{"compound": "Sb2ScAlO6", "space_group": "Pmm2", "method": "LDA", "E_f [eV/atom]": -2.47}